Computed values

Calculations on Ga2 In1 Mg1 [No. 63] with DFT-r2SCAN yield a colour parameter L* of 91, a CIELAB a* (+ red, − green) of -1, a CIE b* of -2 and a CIELAB chroma C* of 2.
With r2SCAN+U shifted to the HSE06 gap, we obtain for Bi1 Mn2 O6 Tl1 [No. 146] a long-wavelength refractive index of 3.59, an optical dielectric constant of 12.9, a refractive index at a wavelength of 589 nm of 1.50, a double refraction at long wavelengths of 0.147, a 589 nm birefringence of 0.225 and an energy at which direct absorption first reaches 1 per micrometre of 1.07 eV.
With r2SCAN+rVV10, we obtain for As4 Ca1 In2 Sr2 [No. 12] an In–As nearest-neighbor distance of 2.58 Å, a Ca–As nearest-neighbor distance of 3.01 Å and a Sr–As nearest-neighbor distance of 3.22 Å.
Calculations on Ba1 Ir1 Mg3 [No. 221] with DFT-r2SCAN yield an elastic tensor component C<sub>11</sub> of 107 GPa, an elastic tensor component C<sub>12</sub> of 19.8 GPa and an elastic tensor component C<sub>44</sub> of 11.1 GPa.
Calculations on Cs4 Cu1 K2 O8 Si2 [No. 136] with r2SCAN shifted to the HSE06 gap yield a long-wavelength refractive index of 1.66, an optical dielectric constant of 2.74, a refractive index at a wavelength of 589 nm of 1.68, a double refraction at long wavelengths of 0.018, a 589 nm birefringence of 0.022 and an Abbe number of 45.
Calculations on lanthanum sesquioxide [No. 167] with DFT-r2SCAN yield a mean Bader atomic volume of lanthanum of 19.7 Å^3 and a mean Bader atomic volume of oxygen of 16.2 Å^3.
With r2SCAN+U, we obtain for Ca1 Mn1 Ni1 O9 P2 [No. 62] a P–O nearest-neighbor distance of 1.51 Å, a Mn–O nearest-neighbor distance of 1.73 Å, a Ni–O nearest-neighbor distance of 2.04 Å and a Ca–O nearest-neighbor distance of 2.24 Å.
Calculations on Ba7 Bi2 O2 Pd1 [No. 139] with r2SCAN+rVV10 yield a total m<sub>s</sub> (with SOC) of 0.52 μB per formula unit.
With DFT-r2SCAN, we obtain for Ba2PdAuAl4 [Amm2] an absorption cross section per unit volume of a small sphere in water from 400 to 700 nm of 23 μm²/μm³ and an absorption cross section per unit volume of a small sphere in water from 700 to 1350 nm of 8.0 μm²/μm³.
Calculations on Ca1 Cu2 Si1 [No. 63] with DFT-r2SCAN yield a ΔE<sub>f</sub> of -0.29 eV/atom.
With DFT-r2SCAN, we obtain for Ca1 Ni5 [No. 191] a DOS(E<sub>F</sub>) of 0.87 per eV per atom.
Calculations on Al2 Ba3 In3 [No. 63] with DFT-r2SCAN yield a worst-axis resistivity scaling figure of merit ρ<sub>0</sub> × λ of 71.0 ×10⁻¹⁶ Ω m².